DFT results

| Crystal | Space group | System | Theory | Remark | Result |
|---|---|---|---|---|---|
| triclinic PmP$_2$O$_6$Br | P$\bar{1}$ | - | r2SCAN+rVV10 | - | energy of formation -2.6 eV per atom |
| rhombohedral MgAl$_2$(CN$_2$)$_4$ | R$\bar{3}$m | (10$\bar{1}$1)-oriented surface | r2SCAN+rVV10 | may be polar | surface energy 0.7 J/m² |
| tetragonal Ti$_2$VRu$_6$Ge$_3$ | I4/mmm | - | DFT (PBEsol) | the magnetic order is undecided | net moment 0.0 μB per atom |
| triclinic Ba$_2$Ag$_2$WTe$_5$ | P$\bar{1}$ | - | DFT (r2SCAN) | - | volume 33 Å³ per atom |
| CrNiC | P21/m | - | DFT (r2SCAN) | - | calculated band gap 0.0 eV |
| monoclinic Pb$_8$O$_7$S | Pm | - | hybrid DFT (HSE06) | - | calculated band gap 1.7 eV |
| orthorhombic SnMo$_2$O$_7$ | Pnma | - | r2SCAN+rVV10 | - | energy of formation -2.0 eV per atom |
| monoclinic Ba$_2$SrNb$_2$As$_4$ | P2$_1$/c | - | DFT (r2SCAN) | - | net moment 0.0 μB per atom |